compound	space group	system	method	remark	result
CO loss from RhCl(CO)* to give RhCl* and CO* on Rh(211) with a pre-existing adlayer of 5.6 CO per nm²	-	surface cell area 1.07 nm²	harmonic transition-state theory on RPBE//rev-vdW-DF2	an adsorbed state may be short-lived; the saddle has no imaginary mode on a rigid slab; the saddle is mainly another motion than the bond's breaking	log10 of the forward rate constant in s⁻¹ at 200 °C 10.1; log10 of the forward rate constant in s⁻¹ at 300 °C 10.5; log10 of the forward rate constant in s⁻¹ at 400 °C 10.7
N(CH3)2 adsorbate on Al/Cu-terminated η2-CuAl(001) slab (axes b < c < a)	-	-	RPBE//rev-vdW-DF2	the same calculation in rev-vdW-DF2 missed its lab check	ΔE_form with CH4, NH3 and H2 gases as the energy reference 1.76 eV
wurtzite GaN	P63mc	Li on Ga's site next to O on N's site, charge +1, spin 1, about C1 symmetry, nucleus: Ga with 4 N at 1.93 to 1.95 Å, 1.95 Å from the atom with the most spin, the 3rd highest in isotropic coupling's size of 3 such	HSE06	the isotropic part lacks core polarization	smallest-magnitude principal value of the ⁶⁹Ga hyperfine tensor -48.9 MHz; intermediate-magnitude principal value of the ⁶⁹Ga hyperfine tensor -51.4 MHz; principal value of A(⁶⁹Ga) with the greatest magnitude -52.3 MHz
bare anatase TiO2(101)	-	F atom (in F3Si; bonded to Si; one of 2 alike) of reacted SiF4 (split into F3Si (on O and Ti) and F (on Ti)), coverage 0.86 per nm²	r²SCAN ΔSCF on r²SCAN+rVV10 geometries	its lab check passed, but had no case like this; other products may be lower	BE(F 1s) relative to E_vac of the surface prior to adsorption (single-line experimental calibration) 692.52 eV
2D SiGeS2 (SnS prototype), top Si+S, bottom Ge+S	-	whole-cell coherent switching, frozen lattice	PBEsol	not checked against measurements; the gap closes away from the polar form, so it's sensitive to the k-mesh	barrier to polarisation reversal 547.35 meV per 4-atom cell
HfHCl2 on Hf/N-terminated HfN(100)	-	-	RPBE//rev-vdW-DF2	the same calculation in rev-vdW-DF2 missed its lab check	ΔE_f (vs. Hf(s), HCl(g), H2(g)) -3.94 eV
ScF3(100) at its sixfold site	-	ligand transfer F* + BCl3 → Cl* + BFCl2, which hands Cl to a top Sc atom (originally bonded to 6 F), 1.62 nm² cell	RPBE//r²SCAN+rVV10	not checked against measurements	energy of adsorption before the reaction step (negative if bound) 0.03 eV; energy of the separated products relative to the separated reactants -0.22 eV; energy of reaction from the isolated reactants to the adsorbed products, without desorption -0.50 eV; reaction energy of the product desorption step 0.28 eV
monoclinic ZrO2	P21/c	Mg on Zr's site next to a vacancy of O, charge -2, on the O site with 4 Zr at 2.15 to 2.27 Å, atom: Zr with 6 O at 2.09 to 2.22 Å, 2.1 Å from the defect	HSE06 ΔSCF on r²SCAN geometries	such values missed their lab check, which had only other elements	Zr 3d BE shift vs. pristine crystal -1.57 eV
the reaction SiCl2F* → SiCl2* + F* on Si/Ti-terminated Ti5Si3(0001)	-	-	harmonic transition-state theory on r²SCAN+rVV10//rev-vdW-DF2	the same calculation in rev-vdW-DF2 missed its lab check on barriers; run without spin, with rev-vdW-DF2's change with spin added; the program warned about an electronic state; the barrier may be too low, as DFT didn't follow the whole path	log10 of the forward rate constant in s⁻¹ at 200 °C 4.0; log10 of the forward rate constant in s⁻¹ at 300 °C 5.6; log10 of the forward rate constant in s⁻¹ at 400 °C 6.7; log10 of the reverse reaction rate per site in s⁻¹ at unit coverages and 300 °C -4.2
hexagonal SiC (4H, P6₃mc) containing 7.6×10²⁰ Se atoms/cm³ in place of 1.56% of the C atoms	-	ordered neutral dopants, h site next to 4 Si, undoped-host r2SCAN lattice, site symmetry Cs, no SOC	HSE06 on r²SCAN geometries	not checked against measurements; another form is close in energy, and other methods may prefer it	theoretical mean in-gap impurity-band position ⟨E_IB⟩ − E_VBM 2.29 eV; theoretical offset from the valence band maximum to the bottom of the in-gap dopant band 1.97 eV; theoretical upper edge of the dopant-induced band in the gap with respect to the valence-band maximum 2.41 eV; occupancy of the in-gap impurity band 100 %; percentage selenium character of the dopant-induced band in the gap 3 %; fraction of the in-gap impurity band localized on the nearest neighbors of Se 26 %
Li/Hf co-doped zinc-blende GaN (12.5% Li and 25% Hf, as fractions of cation sites)	-	0 GPa, Ga30Hf12Li6N48 quasirandom supercell, single configuration	r²SCAN+rVV10	the same calculation in HSE06 missed its lab check	theoretical bandgap energy (counting any defect levels) 1.24 eV
HfO2:Er (Pca2₁, 6.25% cation-site substitution, 1.56% of O sites vacant for charge balance)	-	Hf30Er2O63 SQS (one configuration), (111) film strained biaxially by -2%, collective polarization reversal, anions crossing the cation planes, Pbcm-mediated	HSE06 on r²SCAN+rVV10 geometries	not checked against measurements	polarization switching barrier 177.3 meV per formula unit